Computed values

We ran rev-vdW-DF2 on SiH$_{2}$I adsorbed on the Cl-precovered Si-terminated C54-TiSi$_{2}$(111) surface (10.3 Cl/nm²) (surface cell area 1.36 nm²) (remark: the surface itself rearranges; the layer rearranges into a lower form than its reference; the layer has a lower arrangement that the search missed; may include a further rebuilding of the surface) and found that its shortest Si-Si bond length at the adsorbate/surface interface is 2.42 Å, its adsorbate Si–H bond length is 1.49 Å and its adsorbate Si–I bond length is 2.46 Å.

We ran rev-vdW-DF2 on SiH3 adsorbed on Si-terminated NbSi2(10-12) precovered with 5.2 I per nm² (1.53 nm² cell) (remark: the layer rearranges into a higher form than its reference, and a lower one may exist; an adsorbed state may be short-lived) and found that its shortest Si-Si bond length at the adsorbate/surface interface is 2.31 Å, its shortest adsorbate-to-substrate Si–Nb bond distance is 2.89 Å, its shortest adsorbate-to-substrate H–Nb bond distance is 2.02 Å and its length of the longest Si-H bond within the adsorbed species is 1.60 Å.

When SiH$_{3}$ adsorbed on silicon-terminated IrSi(011) (lattice axes b < a < c) with a precoverage of 15.3 Si per nm² (surface cell area 1.57 nm²) is calculated with rev-vdW-DF2 (remark: the layer is metastable), the shortest Si-Si bond length at the adsorbate/surface interface is 2.35 Å and the length of the longest Si-H bond within the adsorbed species is 1.50 Å.

We ran rev-vdW-DF2 on SiHI$_{2}$ on the Si-terminated tetragonal WSi$_{2}$(112) surface at an initial I coverage of 5.6 atoms/nm² (surface cell area 1.24 nm²) (remark: the surface itself rearranges; the layer rearranges into a higher form than its reference, and a lower one may exist; the layer has a lower arrangement that the search missed; may include a further rebuilding of the surface) and found that its shortest Si-Si bond length at the adsorbate/surface interface is 2.39 Å, its length of the longest I-Si bond within the adsorbed species is 2.48 Å and its adsorbate Si–H bond length is 1.50 Å.